r2SCAN meta-GGA gives an O atom (bonded to 2 Ga and 1 Zn; to 1 In, 1 Ga and 1 Zn without the defect; 3.65 Å from the defect) at an O vacancy holding two H (charge 0; as one H on metal and a hydroxyl; the missing O was bonded to 3 In; nearest metals In at 2.0 Å, In at 2.2 Å, In at 2.3 Å, Zn at 3.0 Å and In at 3.2 Å) in InGaZnO4 (amorphous) (remark: such values missed their lab check; a learned potential made the glass; includes a lasting rearrangement of the glass) a ¹⁷O quadrupole coupling C_Q (eQV_zz/h) of 4.54 MHz and an EFG tensor asymmetry of 0.22. r2SCAN meta-GGA predicts that an In atom (bonded to 5 O; 3.59 Å from the defect) at an O vacancy (charge +2; the missing O was bonded to 1 In and 2 Ga; nearest metals Ga at 1.8 Å, In at 2.4 Å, Ga at 2.7 Å, Ga at 3.2 Å and In at 3.6 Å) in In-Ga-Zn oxide (amorphous, 1:1:2 metal atomic ratio) (remark: such values missed their lab check, which had only other elements; a learned potential made the glass) has a ¹¹⁵In quadrupolar coupling constant C_Q of 157 MHz and an EFG tensor asymmetry of 0.89. HSE06 hybrid DFT gives Hf0.5Zr0.5O2:(Sc,W) in the polar Pca2₁ phase, on 12.5% and 6.25% of cation sites respectively (zero pressure, one Hf13Zr13Sc4W2O64 SQS) (remark: not checked against measurements) a bulk modulus (Voigt–Reuss–Hill average) of 177 GPa and a shear modulus (Voigt–Reuss–Hill average) of 100 GPa. ωB97M-V/SMD//B3LYP-D4 predicts that the aqueous oxidation of the Si-Si bond of SiHF-Si on an edge of a ten-atom cage cut from silicon and capped with H, as on a (100) face (a cluster model of silicon) by H2O2 with HF (3 further explicit waters, etchant at 1 mol/L, its parts already together, multistep oxidation) (remark: this method missed its lab check) has a reactant complex (RC) electronic energy relative to infinitely separated reactants of -26.6 kJ/mol, a TS1 electronic energy relative to infinitely separated reactants (Si-O bond forming, H transferring) of -4.2 kJ/mol, a ΔEel(separated reactants → intermediate adduct) of -13.1 kJ/mol, a ΔE_TS2 vs. isolated reactants, Si-O formation + Si-Si scission + O-O scission + H transfer of 16.4 kJ/mol and an electronic energy of the post-reaction complex with respect to the separated reactants of -534.1 kJ/mol. HSE06 (partly with r²SCAN force constants) + T-matrix and Boltzmann transport predicts that the point defect Al_Zn in ZnSe (charge state +1, free-carrier scattering neglected) (remark: the same calculation in r2SCAN missed its lab check on dopants that give free carriers; the defect's scattering is probably a little low) has a critical defect concentration for a 10% drop in κL at 300 K of 6.7e+19 per cm³. binary-encounter-Bethe (BEB) theory on G0W0 levels//ωB97X-D3(BJ) predicts that gaseous AlH2(NEt2) (name: (diethylamido)dihydridoaluminium) (remark: not checked against measurements) has a total EI cross section (70 eV) of 18.2 Å², a total EI cross section (100 eV) of 17.5 Å², a total EI cross section (200 eV) of 13.6 Å², a total EI cross section (500 eV) of 7.81 Å² and a total EI cross section (1000 eV) of 4.69 Å². DD-PBE0 on HSE06 geometries predicts that In_Si–Co_i in Si (charge 0, spin 1, about C3v symmetry, nucleus: Si with 4 Si at 2.36 to 2.39 Å and 1 Co at 2.73 Å, 2.73 Å from the atom with the most spin, mean of 3 alike) (remark: the isotropic part lacks core polarization) has a ²⁹Si isotropic hyperfine coupling constant of -8.77 MHz and an anisotropic part b of the silicon-29 hyperfine interaction (where A∥ = a + 2b) of 0.73 MHz. rev-vdW-DF2 predicts that an ordered monolayer of the carboxylic acid C19H38O2 (R-COOH → RCOO* + ½ H2, R = octadecyl) on bare NiAl(110) (3.46 molecules per nm², 2 per cell) (remark: this kind of calculation missed its lab check; such tilts were far too large) has a mean tilt angle θ of the tails relative to the surface normal of 52 deg. rev-vdW-DF2 gives the reaction SiH3N(CH3)2* → N(CH3)2* + SiH3* on Si-terminated PtSi(011) (axes b < a < c) precovered with 3.8 CH2CHCH2 per nm² (surface cell area 1.58 nm²) (remark: this method missed its lab check on clean surfaces' barriers) an intrinsic activation energy of the surface step, from the adsorbed reactant of 0.36 eV. HSE06 ΔSCF on r²SCAN+rVV10 geometries gives a surface O atom (bonded to Si, and to Si of the adsorbate; 0.3 Å below the adsorbate-free surface's top heavy atom; one of 2 alike) beside the adsorbed product of the step O-H* + O-SiH2Me* → (O)2SiHMe* + H2 (earlier: SiH3Me binds at O-H and loses H as H2) on amorphous SiO2 with 4.1 OH groups/nm² (surface coverage 0.69 nm⁻²) (remark: its lab check passed, but had no case like this; one small patch, and a learned potential made the glass; the surface is metastable, as it has a lower form; the product may have lower forms) an O 1s core-level binding energy (CLBE, from the surface's pre-adsorption vacuum level, aligned to one measured peak) of 538.16 eV and an O 1s core-level shift with respect to the substrate line of -0.01 eV. ωB97M-V/SMD//B3LYP-D4 gives the aqueous cleavage of the Si-O bond of Si(OSiH3)(OH)2-OSiH3 (a cluster model of SiO2) by OH⁻ (4 further explicit waters, etchant at 1 mol/L, associative path) (remark: this method missed its lab check; the change with temperature is unreliable) a free energy of activation ΔG_act (80 °C, max. rise from reactants or any prior minimum) of 65.1 kJ/mol and a lg(k/s⁻¹) per bond from Eyring theory at 80 °C and c(etchant) = 1 mol/L of 3.2. G0W0@ωB97X-D3(BJ)//ωB97X-D3(BJ) gives gaseous pyrazole (remark: not checked against measurements) an ionisation energy of occupied level 10, counted from the highest, degenerate levels grouped of 20.2 eV, an ionisation energy of occupied level 11, counted from the highest, degenerate levels grouped of 24.7 eV, an ionisation energy of occupied level 12, counted from the highest, degenerate levels grouped of 25.8 eV and an ionisation energy of occupied level 13, counted from the highest, degenerate levels grouped of 31.9 eV. r²SCAN+rVV10 predicts that a top Zn atom (originally bonded to 5 F) carrying 2 OiPr (the surface has 2 F fewer) on ZnF2(110) (1.65 nm² surface cell) (remark: a state may be metastable) has a Bader charge of the Zn atom of 1.44 e, an overall QTAIM (Bader) charge of the ligands of -1.14 e, an outward relaxation of the Zn atom of 0.09 Å, a shortest surface bond of the Zn atom of 1.99 Å and a number of unbroken bonds between the Zn atom and the surface of 3. DFT-LDA predicts that a (110) superlattice of perovskite SrTiO3 and SrZrO3 (1 and 3 cation planes in turn, stress-free, space group P21, pseudocubic axes a ≤ b) (remark: not checked against measurements) has an a-axis lattice constant of 4.003 Å, a lattice parameter b of 4.003 Å, a cell length c of 4.033 Å, a formula unit volume Vfu of 64.63 Å^3, a mean bridging-anion bond angle between neighbouring octahedra of 156.8 deg and a largest cell-angle deviation Δθ_max from 90° of 0.3 deg. r²SCAN ΔSCF on HSE06 geometries predicts that an O atom (bonded to 2 Ga at 1.81 to 1.91 Å and 1 Zn at 1.94 Å; 2.7 Å from the defect's centre; 2.3 Å into the amorphous In3GaZn2O8 from the interface) at an O vacancy with added NH (charge +3; spin moment 1 μB; 1.0 Å into the amorphous In3GaZn2O8 from the interface) in a stack of all-amorphous Al2O3-on-In3GaZn2O8 stack (remark: atoms' shifts narrowly missed their lab check; one small model of the interface; the mean of any spin-split line; includes a wider rearrangement of the stack; atoms move off their sites) has an O 1s chemical shift from the average binding energy in the bulk-like region of the amorphous In3GaZn2O8 in the absence of the defect of 0.79 eV. BEEF-vdW on rescaled rev-vdW-DF2 geometries predicts that diffusion of subsurface B toward the Al/Co-terminated CoAl(110) surface (1.5 B nm⁻², initial state: lowest-energy site 2.15–4.3 Å deep, final state: lowest-energy site ≤ 2.15 Å deep) (remark: not checked against measurements; a whole plane shifted sideways, so it may depend on the slab's size; not the effective barrier, as the route passes a lower minimum that would trap the atom) has a saddle-point energy relative to the initial site, ZPE not included of 0.58 eV. HSE06 hybrid DFT gives an O vacancy near the interface of HfO2/SiO2 on Si(001) (0.9 Å into the amorphous HfO2 from interface 3, the second interface of SiO2 with HfO2, at a site bonded to 2 Hf + 1 Si) (remark: one site in one model; one charge is only metastable; includes a wider rearrangement of the stack; its rebonding leaves an atom further out short of a bond; not converged with the cell's size; a lower structure may be missing; this method missed its lab check) a thermodynamic transition level ε(+2/+1) relative to the Si valence band maximum of 1.86 eV, an energy from the +2/+1 defect level up to the conduction band minimum of silicon of -0.73 eV, a trap energy ET − EV for the +2/+1 transition, with respect to the a-HfO2 valence band of 5.08 eV, a conduction band minimum of amorphous HfO2 minus the (+2/+1) charge transition level of 0.48 eV, a trap energy ET − EV for the +2/+1 transition, with respect to the a-SiO2 valence band of 5.72 eV and a conduction band minimum of amorphous SiO2 minus the (+2/+1) charge transition level of 1.76 eV. r2SCAN meta-GGA predicts that an O atom (bonded to 1 Ga and 2 Zn; 2.87 Å from the defect) at an O vacancy holding one H (charge +1; as H on metal; the missing O was bonded to 1 In, 1 Ga and 1 Zn; nearest metals Zn at 2.0 Å, Ga at 2.0 Å, In at 2.9 Å, Ga at 3.1 Å and Ga at 3.2 Å) in In-Ga-Zn oxide (amorphous, 1:2:1 metal atomic ratio) (remark: not checked against measurements; a learned potential made the glass; without the cell's charged background, about 0.2 eV higher per unit of positive charge; with the core hole its sign may differ) has an initial-state O 1s binding energy relative to the average for oxygen in the defect-free film of -0.01 eV and a change in the atom's initial-state O 1s binding energy on introducing the defect of 0.35 eV. r²SCAN+rVV10 on rescaled r²SCAN geometries gives interstitial B in Ni2Al3 (P-3m1) (another low site, B takes a site of Ni and pushes that atom out, B next to 8 Al and 3 Ni, host Ni displaced off the lattice sites, 0.23 Å from the nearest ideal Ni site) (remark: not checked against measurements; the lowest interstitial has a host atom off its site, which may take a high barrier to reach) a ΔE without ZPE vs. the lowest-energy r2SCAN site (B next to 8 Al and 3 Ni, host Ni off-lattice) of 0.07 eV. RPBE ΔSCF on r²SCAN+rVV10 geometries predicts that a C atom (in C7H9; bonded to H and 2 C, and to Ru of the surface; one of 4 alike) of the adsorbed product of the step Ru(EtCp)2 → Ru(EtCp)* + EtCp* on bare Ru(0001) (coverage 0.99 per nm²) (remark: not checked against measurements; the product may have lower forms) has a core-level C 1s binding-energy shift (relative to C bonded to H, 2 C and Ru in gaseous Ru(EtCp)2, the lower in binding energy of 2 such, after adding the adsorbate-free surface's work function) of -0.80 eV. RPBE on r²SCAN geometries gives an extra Sn atom in amorphous Ti35Al15N50 (relaxed from the largest voids, mean over sites) (remark: the same calculation in r2SCAN missed its lab check; a learned potential made the glass; other atoms move most in some hops; single hops understate the barrier to diffusion) a smallest single-jump activation barrier of 1.83 eV and an E_sol at the saddle point of the easiest hop, referenced to bulk Sn of 3.71 eV. r²SCAN+rVV10//rev-vdW-DF2 gives Ni(dmap)2 adsorbed on Ni/Si-terminated NiSi(111) precovered with 1.3 dmap per nm² (1.54 nm² cell, dmap: 1-dimethylamino-2-propoxide) (remark: the same calculation in rev-vdW-DF2 missed its lab check on clean surfaces) an adsorption energy E_ads (negative = bound) of -4.50 eV. PBEsol on rescaled r²SCAN geometries predicts that a free-standing 1.01 nm diameter [110] nanowire of ScAl (Pm-3m) (20 atoms per repeat, as Al10Sc10, 300 K, current along the wire) (remark: not checked against measurements) has a G_ball (ΔEF = -0.2 eV) of 1.42 G₀, a G_ball (ΔEF = -0.1 eV) of 3.26 G₀, a G_ball (ΔEF = +0.1 eV) of 3.13 G₀ and a G_ball (ΔEF = +0.2 eV) of 3.45 G₀. HISS predicts that an arsenic vacancy with O added, close to the interface between Al2O3 and As-terminated In0.5Ga0.5As(001) (1.1 Å into the In0.5Ga0.5As from its upper (001) interface with Al2O3, arsenic-terminated (interface 1)) (remark: one site in one model; includes a wider rearrangement of the stack; the same calculation in HSE06 missed its lab check) has an Et − Ev (+1/-1), In0.5Ga0.5As of 0.41 eV.